With HSE06, we obtain for the (11-20) surface of radium oxide [P6₃/mmc] (film 11.6 angstroms in thickness) a surface formation energy of 0.46 J/m2. With r2SCAN, we obtain for the (11-20) surface of PdSnSe₂ [R-3m] (film 5.9 angstroms in thickness) a surface formation energy of 0.41 J/m2. Calculations on the (010) surface of VMo₂ [P2₁/m] (film 10.9 angstroms in thickness) with rMS-RPBEl (remark: doubtful: it includes the strain energy of another functional's geometry) yield a surface formation energy of 2.98 J/m2. Calculations on the (010) surface of diyttrium trisulfide [Pnma] (film 3.8 angstroms in thickness) with PBEsol yield a surface formation energy of 0.56 J/m2. Calculations on the (10-11) surface of Ag₄Sn₂Se₅ [R-3m] (film 3.6 angstroms in thickness) with PBEsol yield a surface formation energy of 0.32 J/m2. Calculations on the (100) surface of CdHg₂ZnS₄ [I-42m] (film 11.5 angstroms in thickness) with r2SCAN+SOC (remark: doubtful: it includes the strain energy of another functional's geometry) yield a surface formation energy of 0.69 J/m2. With PBEsol, we obtain for the (110) surface of Ta₂MoGa [P4/mmm] (film 7.0 angstroms in thickness) a surface formation energy of 2.24 J/m2. Calculations on the (100) surface of TaNi2Al5 [I4/mmm] (9.8 Å film) with r2SCAN+rVV10 yield a surface formation energy of 2.07 J/m2. Calculations on the (311) surface of β-dimagnesium silicide (film 22.9 angstroms in thickness) with N12 yield a surface formation energy of 1.36 J/m2. With r2SCAN, we obtain for the (100) surface of Ti₄CrGa₃ [I4/mmm] (film 10.7 angstroms in thickness) a surface formation energy of 1.87 J/m2. Calculations on the (100) surface of Pt₈PdCu₂ [C2/m] (film 13.4 angstroms in thickness) with HSE06 (remark: doubtful: it includes the strain energy of another functional's geometry) yield a surface formation energy of 1.93 J/m2. With WC, we obtain for the (100) surface of GeS2 [Fdd2] (11.9 Å film) (remark: doubtful: it includes the strain energy of another functional's geometry) a surface formation energy of 0.37 J/m2. With PBEsol, we obtain for the (010) surface of Hg₂Zn₃S₂Te₃ [Imm2] (film 4.2 angstroms in thickness) a surface formation energy of 0.22 J/m2. Calculations on the (110) surface of MnCo3Al4 [P4/mmm] (4.0 Å film) with PET-OMat-S (machine-learned potential) yield a surface formation energy of 2.01 J/m2. With LDA, we obtain for the (100) surface of CaAuCuGe₂ [I-4m2] (film 8.5 angstroms in thickness) (remark: doubtful: it includes the strain energy of another functional's geometry) a surface formation energy of 1.26 J/m2. With PBEsol, we obtain for the (11-20) surface of Cr₄GeC₂As [P-6m2] (film 4.4 angstroms in thickness) a surface formation energy of 2.27 J/m2. With PBEsol, we obtain for the (100) surface of Ag5Al6 [C2/m] (9.3 Å film) a surface formation energy of 1.01 J/m2. Calculations on the (100) surface of TaW₅ [C2/m] (film 14.3 angstroms in thickness) with HSE06 (remark: doubtful: it includes the strain energy of another functional's geometry) yield a surface formation energy of 4.53 J/m2. With PBEsol, we obtain for the (110) surface of ScNbCo₂ [P4/mmm] (film 4.3 angstroms in thickness) a surface formation energy of 1.67 J/m2. Calculations on the (010) surface of ordered Cd₀.₂₅Zn₀.₇₅S [Cm] (film 7.7 angstroms in thickness) with LDA (remark: doubtful: it includes the strain energy of another functional's geometry) yield a surface formation energy of 0.52 J/m2. With PBEsol, we obtain for the (101) surface of Zr₅Ag [P4/mmm] (film 6.1 angstroms in thickness) a surface formation energy of 1.86 J/m2. Calculations on the (100) surface of CaAl2Se4 [I422] (11.2 Å film) with r2SCAN yield a surface formation energy of 0.19 J/m2. With PBEsol, we obtain for the (010) surface of Pb₂FeBiO₆ [C2/m] (film 11.3 angstroms in thickness) (remark: not the ground state) a surface formation energy of 0.53 J/m2. Calculations on the (010) surface of bismuth sesquioxide [Pbcn] (film 5.2 angstroms in thickness) with r2SCAN yield a surface formation energy of 0.27 J/m2. With SevenNet-0 (machine-learned potential), we obtain for the (100) surface of BaPtNiAl5 [Imm2] (8.2 Å film) a surface formation energy of 0.84 J/m2. With MEAM (force field), we obtain for the (110) surface of TiNi2Al [Fm-3m] (6.2 Å film) a surface formation energy of 2.01 J/m2. Calculations on the (010) surface of NaAuSe₂ [P2₁/c] (film 8.4 angstroms in thickness) with PBEsol yield a surface formation energy of 0.57 J/m2. Calculations on the (110) surface of Pd₂AuSn₄ [C2/m] (film 11.2 angstroms in thickness) with vdW-DF-cx (remark: doubtful: it includes the strain energy of another functional's geometry) yield a surface formation energy of 0.91 J/m2. Calculations on the (010) surface of InAl₃AsSb₃ [Cm] (film 4.3 angstroms in thickness) with HSE06 yield a surface formation energy of 0.45 J/m2. Calculations on the (100) surface of orthorhombic LaYO3 [Pnma] (6.0 Å film) with HSE06 yield a surface formation energy of 1.05 J/m2. Calculations on the (101) surface of RhPdBi₄ [P4/mmm] (film 11.6 angstroms in thickness) with r2SCAN yield a surface formation energy of 0.57 J/m2. With PET-OMat-S (machine-learned potential), we obtain for the (110) surface of Pt₂NiCu₃ [C2/m] (film 10.1 angstroms in thickness) a surface formation energy of 2.05 J/m2.